Simulation summary

Crystal  Symmetry  System  Functional  Remark  Result
monoclinic yttrium tin telluride Y4SnTe4  C2/m, #12  p-type carriers  r²SCAN + spin-orbit coupling  The undoped crystal's own electrons and holes change the coefficient by 10 μV/K or more up to 10²⁰ per cm³ at 300 K, up to 10²⁰ at 600 K and up to 10²⁰ at 900 K, and the second set's often at heavier doping and lower temperature too. Those values, of which some even have their sign reversed, hang on the overlap, and on giving electrons and holes the same relaxation time. r2SCAN can close a real gap. HSE06 gives these bands no gap  Seebeck coefficient at 600 K (doping 1e+18 per cm³) -46 μV/K; Seebeck coefficient at 600 K (doping 1e+19 per cm³) -44 μV/K; Seebeck coefficient at 600 K (doping 1e+20 per cm³) -23 μV/K; Seebeck coefficient at 600 K (doping 1e+21 per cm³) 34 μV/K
rhombohedral CaMn(BO3)2  R-3, #148  -  r²SCAN+U  -  rms displacement at 298 K (O, c) 0.090 Å; rms displacement at 298 K (O, perpendicular to c) 0.070 Å
RuC4O4F6  P-1  -  r²SCAN+rVV10 and HSE06  -  strongest infrared line 1638 cm-1; strongest infrared line's intensity 804 km/mol; total infrared intensity 4788 km/mol; highest polar longitudinal frequency 1668 cm-1
monoclinic silver scandium fluoride AgScF4  P21/c, #14  conduction electrons  HSE06 + spin-orbit coupling  -  highest power factor over relaxation time (300 K) 3.3 ×10¹⁰ W/(m K² s); highest power factor over relaxation time (600 K) 9.2 ×10¹⁰ W/(m K² s); highest power factor over relaxation time (900 K) 16 ×10¹⁰ W/(m K² s)
cubic gallium aluminum nitride GaAl3N4  P-43m, #215  temp. 300 K  DFT-r2SCAN  -  frequency below which heat is carried in 100 nm grains (50%) 239 cm-1; frequency below which heat is carried in 100 nm grains (90%) 389 cm-1
CuCo4InSe8  F-43m  -  DFT-r2SCAN  -  isochoric specific heat at 298 K 0.309 J/(g K)
TeS2  C2  at 300 K  r²SCAN+rVV10  -  median speed (heat carriers along the worst direction) 0.97 km/s; median lifetime (heat carriers along the worst direction) 7.4 ps
Ag2CuAsSe4  I-4  -  r²SCAN+rVV10  -  nearest neighbours (Cu–Se) 2.37 Å; nearest neighbours (As–Se) 2.39 Å; nearest neighbours (Ag–Se) 2.61 Å
trigonal strontium ruthenium oxide Sr6Ru3O14  P3, #143  -  PBEsol+U  -  largest shear thickness coupling k2 15.0 %; largest clamped film e31f 1.06 C/m²; largest harvesting figure 7.6 GPa
cubic rubidium sodium chromium fluoride Rb2NaCrF6  Fm-3m, #225  temp. 300 K  r²SCAN+U  -  frequency below which heat is carried in 100 nm grains (50%) 56 cm-1; frequency below which heat is carried in 100 nm grains (90%) 211 cm-1
triclinic BaCu2SiSeS3  P1, #1  -  DFT-r2SCAN  signs depend on the cell's orientation  second-harmonic coefficient (d22) 18.0 pm/V; second-harmonic coefficient (d23) -11.7 pm/V; second-harmonic coefficient (d16) 9.33 pm/V; second-harmonic coefficient (d11) 7.69 pm/V; second-harmonic coefficient (d13) -6.72 pm/V; second-harmonic coefficient (d31) -4.73 pm/V
La8As4Se3S  R-3m  -  DFT-r2SCAN  -  plasma energy (a) 4.0 eV; plasma energy (c) 3.9 eV
Mg3WN3  Cmcm  at 600 K  DFT-r2SCAN  -  frequency below which heat is carried (50%) 74 cm-1; frequency below which heat is carried (90%) 280 cm-1
BiSiTe3  P-31m  at 600 K  r²SCAN+rVV10  -  frequency below which heat is carried in 100 nm grains (50%) 29 cm-1; frequency below which heat is carried in 100 nm grains (90%) 71 cm-1
Mg2TeS  R3m  -  DFT-r2SCAN  signs depend on the cell's orientation  second-harmonic coefficient (d33) 4.83 pm/V; second-harmonic coefficient (d31) -3.13 pm/V; second-harmonic coefficient (d22) -2.99 pm/V
orthorhombic NaLi2AsO4  Pmn21, #31  conduction electrons  r²SCAN + spin-orbit coupling  -  Seebeck coefficient at 300 K (doping 1e+18 per cm³) -411 μV/K; Seebeck coefficient at 300 K (doping 1e+19 per cm³) -219 μV/K; Seebeck coefficient at 300 K (doping 1e+20 per cm³) -72 μV/K
trigonal rubidium zirconium fluoride Rb2ZrF6  P-3m1, #164  F 1s XPS peak, reference: LiF, in space group 225  DFT-r2SCAN  -  binding energy shift -0.72 eV; initial state part of the shift 0.05 eV; screening part of the shift -0.77 eV
MgAlON  Pca21  holes  HSE06 + spin-orbit coupling  -  Seebeck coefficient at 300 K (doping 1e+18 per cm³) 630 μV/K; Seebeck coefficient at 300 K (doping 1e+19 per cm³) 432 μV/K; Seebeck coefficient at 300 K (doping 1e+20 per cm³) 234 μV/K; Seebeck coefficient at 300 K (doping 1e+21 per cm³) 57 μV/K
hexagonal Ce3AgSiS7  P63, #173  temp. 600 K  DFT-r2SCAN  -  lattice thermal conductivity 1.0 W/(m K); isotopically pure lattice thermal conductivity 1.1 W/(m K); lattice thermal conductivity in 100 nm grains 0.90 W/(m K); lattice thermal diffusivity 0.58 mm²/s; isochoric heat capacity 1.79 MJ/(m³ K); heat capacity weighted anharmonic linewidth percent of frequency 4.8
rhombohedral Mg2SeS  R-3m, #166  -  DFT-r2SCAN  -  band gap's slope at 300 K (by vibrations at a fixed lattice) -0.40 meV/K; band gap's zero point shift (by vibrations at a fixed lattice) -166 meV; band gap's shift at 300 K (by vibrations at a fixed lattice) -232 meV
NdZnPO  R-3m  -  DFT-r2SCAN  -  strongest Raman line 77 cm-1; strongest Raman line percent of area 25; strongest Raman line efficiency 540 ×10⁻⁹ per cm per sr; total Raman efficiency 2100 ×10⁻⁹ per cm per sr; mean electronic permittivity 7.84
orthorhombic MgMoTeO6  P21212, #18  conduction electrons  r²SCAN + spin-orbit coupling  -  Seebeck coefficient at 300 K (doping 1e+18 per cm³) -657 μV/K; Seebeck coefficient at 300 K (doping 1e+19 per cm³) -459 μV/K; Seebeck coefficient at 300 K (doping 1e+20 per cm³) -265 μV/K; Seebeck coefficient at 300 K (doping 1e+21 per cm³) -95 μV/K
NiGaV3Se8  R3m  at 600 K  DFT-r2SCAN  -  cubic forces at classical thermal displacements percent of harmonic 26; four phonon percent of heat carrying phonons scattering 11; tunnelling percent of conductivity 14
stibnite Sb2S3  -  p-type carriers  r²SCAN + spin-orbit coupling  -  highest power factor over relaxation time (300 K) 11 ×10¹⁰ W/(m K² s); highest power factor over relaxation time (600 K) 25 ×10¹⁰ W/(m K² s); highest power factor over relaxation time (900 K) 38 ×10¹⁰ W/(m K² s)